{"compound": "amorphous SiO2 with 4.1 OH per nm²", "system": "C atom (in C2H6NSn; bonded to 3 H and N; one of 2 alike) of the adsorbed product of the step O-H* + (O)2Sn(NMe2)2* → (O)3Sn(NMe2)* + HNMe2 (earlier: Sn(NMe2)4 binds at O-H and loses NMe2 as HNMe2, then the grafted group loses NMe2 as HNMe2 to another O-H), coverage 0.69 per nm²", "method": "PBEsol ΔSCF on r2SCAN+rVV10 geometries", "remark": "its lab check passed, but had no case like this; one small patch, and a learned potential made the glass; the surface is metastable, as it has a lower form; the product may have lower forms", "C 1s BE (vs. E_vac of the adsorbate-free surface, one-point calibration to experiment) [eV]": 291.27}